Calculated properties

crystal  space group  system  method  remark  result
HfSi(210) surface reaction CHNH* → HCN* + H* (Si-terminated slab, cell edges b < c < a)  -  -  RPBE//rev-vdW-DF2  -  transition-state energy relative to the adsorbed reactant 1.40 eV
Si dangling-bond defect (nearest neighbors: two O, one Si) near the Si0.75Ge0.25(110)/SiO2 interface with the Si0.75Ge0.25 epitaxially strained to Si  -  1.4 Å into the amorphous SiO2 from interface 1, total charge +1, reaction: Si-H + H on an anion → bare Si + H2  r2SCAN  one path at one site in one model; only H's modes are counted; the same calculation in HSE06 missed its lab check  zero-point energy correction to the forward activation energy, with hydrogen -0.148 eV; ZPE correction to E_a,fwd with D in place of H -0.105 eV; ZPE(transition state) − ZPE(final state) for hydrogen -0.019 eV; zero-point energy correction to the reverse barrier for deuterium -0.014 eV; ZPE correction to the reaction energy (H) -0.129 eV; ZPE correction to ΔE_rxn with D in place of H -0.091 eV
solution-phase equilibrium C3H2O4²⁻ + [Pt(H2O)4]²⁺ ⇌ [Pt(C3H2O4)(H2O)2]⁰ + 2 H2O (solvent: water)  -  ligand, in any protonation state: malonate  PBE0-D3(BJ)/SMD//B3LYP-D4 with 12 explicit outer waters  the same calculation in ωB97M-V/SMD missed its lab check; the method's mean absolute error on like measurements is 2.2 log units  log10 of the association constant at 25 °C 11.0
the gas-phase reaction Hf(CH3O)3Cp + cyclo[NHSiH2NHSiH2] → Hf(cyclo[NSiH2NHSiH2])(CH3O)2Cp + CH3OH  -  second reactant: a molecular model of a silazane ring of two Si; surface modeled: silicon nitride  transition-state theory with Eckart tunneling on ωB97M-V//ωB97X-D3(BJ)  not checked against measurements; a structure keeps a stray imaginary mode  log₁₀ of the second-order rate constant (cm³ molecule⁻¹ s⁻¹) in the infinite-pressure limit at 100 °C -21.9; log₁₀ of the second-order rate constant (cm³ molecule⁻¹ s⁻¹) in the infinite-pressure limit at 200 °C -20.7; log₁₀ of the second-order rate constant (cm³ molecule⁻¹ s⁻¹) in the infinite-pressure limit at 300 °C -19.9; log₁₀ of the second-order rate constant (cm³ molecule⁻¹ s⁻¹) in the infinite-pressure limit at 400 °C -19.3
brookite TiO2 with 2 Ga substituting for Ti and 1 O vacancy per 8 formula units  -  energetically preferred among sampled configurations, mechanically free, P1 structure  r2SCAN+rVV10  not checked against measurements; the brookite cell's phonons weren't tested  length of the shortest cell axis 5.154 Å; intermediate unit-cell dimension 5.496 Å; length of the longest cell axis 9.241 Å; volume per f.u. 32.69 Å^3; largest displacement magnitude u_max from ideal positions 1.89 Å
single adsorbed Rh atom on Rh(111) with O coadsorbed at 0.25 ML  -  -  RPBE  the same calculation in r2SCAN+rVV10 missed its lab check on metal adatoms; the added element's arrangement is assumed  E_ads (vs. isolated atom, negative = bound) -3.530 eV
O on Se's site beside a vacancy of Se across the layer in free-standing monolayer 2H-WSe2  -  -  HSE06  not checked against measurements  association energy (neutral defects, energy released on pairing) 0.18 eV
surface reaction SiH3SiH2SiH2(ad) → SiH3SiH2(ad) + SiH2(ad) on Si-terminated TiSi2(021) (C49 phase, axis order a < c < b)  -  -  RPBE//rev-vdW-DF2  -  transition-state energy relative to the adsorbed reactant 0.55 eV
gallium(III) nitride  -  platinum interstitial defect, charge +2, atom: Ga with 3 N at 1.86 to 2.08 Å and 1 Pt at 2.32 Å, 2.3 Å from the defect  r2SCAN  -  ground-state Bader charge of Ga 1.48 e; Bader charge difference Δq of Ga (defective minus pristine crystal) -0.13 e
diamond-cubic Ge  Fd-3m  Cr on Ge's site, net spin 3 μB at charge -1 and 4 μB at charge -2  HSE06  the carrier changes its orbital on the way; this level is far from its measurements; from an extrapolated curve; such barriers missed their lab check, and real ones can be far lower  classical barrier for hole capture at charge state -2 (configuration-coordinate diagram) 0.81 eV
zinc blende GaN co-doped with 8.33% Zn and 8.33% Si on the cation sites  -  unstressed, disorder represented by a single Ga40Zn4Si4N48 quasirandom cell  r2SCAN+rVV10  the same calculation in HSE06 missed its lab check  calculated energy band gap (counting any defect levels) 1.7 eV
amorphous Ga-Zn oxide (Ga:Zn = 5:1)  -  Ga atom (neighbours O at 1.85, 1.85, 1.86, 1.89 and 2.29 Å; nearest metal Ga at 3.00 Å; 3.01 Å from the defect) at interstitial H (charge 0; as H on metal; nearest metals Ga at 2.0 Å, Ga at 2.4 Å, Ga at 2.9 Å, Ga at 3.0 Å and Ga at 3.0 Å)  r2SCAN  a learned potential made the glass; this method's Ga and In couplings were 30 to 70% too small in two measured radicals; the isotropic part lacks core polarization; this form is never the stable one in HSE06  isotropic hyperfine parameter for ⁶⁹Ga -16.8 MHz; principal ⁶⁹Ga hyperfine coupling constant of smallest magnitude -15.6 MHz; intermediate-magnitude principal component of the gallium-69 hyperfine interaction -16.9 MHz; ⁶⁹Ga hyperfine coupling A_zz (largest-magnitude principal value) -17.8 MHz
H2O adsorbed on θ-TaN(0001), with a full layer of NH in the places of the next N  -  coverage 1.12 per nm², intact  RPA@PBEsol//r2SCAN+rVV10  not checked against measurements; an idealized termination  binding energy to the surface (negative if bound) -0.21 eV
the second intermediate in the aqueous cleavage of the Si-O bond of Si(OSi(OH)3)2F-OSi(OH)3 (a cluster model of SiO2) by HF2⁻  -  3 further explicit waters, etchant at 1 mol/L, associative path; at this point: adduct  ωB97M-V/SMD//B3LYP-D4  -  WBI of the Si–O bond to the leaving group 0.34; IAO net charge q(Si) of the central atom 2.00 e; IAO charge q(O) of the leaving atom -0.86 e
the gas-phase dissociative ionization e⁻ + ClNO2 → ClNO⁺ (as loosely held pieces) + O + 2 e⁻  -  -  PBE0-D3(BJ)//ωB97X-D3(BJ)  not checked against measurements  thermochemical reaction threshold ΔE(0 K) 13.90 eV
clean molybdenum (110) surface  -  reaction Mo(NtBu)2(NMe2)2 → Mo(NtBu)2(NMe2)* + NMe2* (Mo(NtBu)2(NMe2)2 = bis(tert-butylimido)bis(dimethylamido)molybdenum) at a full inhibitor layer of butanal (bound by butanal → C4H7O* + ½ H2; 5.9 per nm²), less one molecule per cell,, surface cell area 1.54 nm², p = 10 Pa  transition-state theory on r2SCAN+rVV10  not checked against measurements; a structure isn't fully relaxed; from a constrained structure, not a true saddle; the final products' energy is unknown; with estimated vibrations  common logarithm of the net per-site reaction rate in s⁻¹ at 150 °C, competition from other reactions ignored -61.3; common logarithm of the net per-site reaction rate in s⁻¹ at 250 °C, competition from other reactions ignored -51.0; common logarithm of the net per-site reaction rate in s⁻¹ at 350 °C, competition from other reactions ignored -44.0
amorphous InGaZnO_x (In/Ga/Zn molar ratio 3/1/1)  -  O atom (bonded to 2 In and 2 Zn; 2.86 Å from the defect) at an O vacancy holding one H (charge +1; as H on metal; the missing O was bonded to 3 In; nearest metals In at 2.0 Å, In at 2.1 Å, In at 2.2 Å, In at 3.2 Å and Ga at 3.6 Å)  LAK on r2SCAN geometries  such values missed their lab check; a learned potential made the glass  ¹⁷O quadrupole coupling constant (C_Q) -3.31 MHz
NO adsorbed on Co(0001)  -  -  r2SCAN+rVV10//rev-vdW-DF2  the same calculation in rev-vdW-DF2 missed its lab check  ΔE_ads (negative for stable adsorption) -2.39 eV; formation energy referenced to gas-phase NH3, H2O and H2 2.07 eV
N(CH3)2/θ-CuAl2(001), Al-terminated surface  -  in-plane cell area 1.46 nm²  rev-vdW-DF2  the surface itself rearranges; may be far too high, as forms that rebuild the surface were set aside  work function at a coverage of 6.8 per nm² 3.33 eV
a-HfO2 slab with 6.7 surface OH per nm²  -  reaction [C4H4N]* + HfCp(NMe2)3 → NMe2* + [C4H4N]Hf(C5H5)(NMe2)2 (HfCp(NMe2)3 = (cyclopentadienyl)tris(dimethylamido)hafnium) at a full inhibitor layer of pyrrole (bound by pyrrole + OH* → C4H4N* + H2O; 3.3 per nm²), A = 1.19 nm² per cell  rev-vdW-DF2//r2SCAN+rVV10  not checked against measurements; one patch of a glass that a learned potential made  reaction energy with the products still adsorbed, referenced to the separated reactants -0.87 eV; reaction energy from the separated reactants to the separated products 0.09 eV
the reaction CH3NH2* → CH3* + NH2* on N/Ti-terminated TiN(100)  -  -  harmonic transition-state theory on rev-vdW-DF2  this method missed its lab check on barriers  log10(k_1/s⁻¹), forward step, T = 200 °C -6.6; log10(k_1/s⁻¹), forward step, T = 300 °C -3.0; log10(k_1/s⁻¹), forward step, T = 400 °C -0.5; log10(k_rev/s⁻¹) at 300 °C, per site at unit coverages -3.4; common logarithm of the reaction probability per molecule striking the surface from the gas at 300 °C -11.4
wet-chemical oxidation by aqueous HO2⁻ of the Si-H bond in SiHF2-H  -  extra explicit H2O: 3, etchant: 1 mol/L, reaction type: multistep oxidation  ωB97M-V/C-PCM//B3LYP-D4  this method missed its lab check; no saddle was found, so a constrained structure stands in for it  Gibbs free energy difference ΔG at 25 °C of transition state 1 (Si-O formation accompanied by H transfer) with respect to the sum of the isolated reactants 22.5 kJ mol⁻¹
reaction Ru(C6H6)(chd)* → Ru(chd)* + C6H6* on Ru(0001) precovered with 5.0 O per nm²  -  1.59 nm² cell, chd: 1,3-cyclohexadiene  harmonic transition-state theory on rev-vdW-DF2  this method missed its lab check on clean surfaces' barriers; DFT didn't follow the whole path; the saddle is mainly another motion than the bond's breaking; may be too fast, as any rise to the separated fragments isn't counted  log10(k_1/s⁻¹), forward step, T = 200 °C -0.5; log10(k_1/s⁻¹), forward step, T = 300 °C 1.7; log10(k_1/s⁻¹), forward step, T = 400 °C 3.3
amorphous In-Ga-Zn oxide (In:Ga:Zn = 3:1:2)  -  hydroxyl's O at an O vacancy holding two H (charge +2)  HSE06 on r2SCAN geometries  such values missed their lab check; a learned potential made the glass; some sites include a lasting rearrangement of the glass  unsigned ¹⁷O QCC (C_Q), avg. of 5 sites 5.01 MHz; minimum magnitude of the ¹⁷O quadrupolar coupling constant C_Q over 5 sites 3.06 MHz; highest absolute value of C_Q(¹⁷O) across 5 sites 6.57 MHz; standard deviation (1σ) of the magnitude of the ¹⁷O quadrupolar coupling constant C_Q over 5 sites 1.38 MHz